First-principles data

formula, space group, functional, effective mass of electrons [m_0]
K2NiF4-type Sr2SnO4, I4/mmm, mBJ, 0.45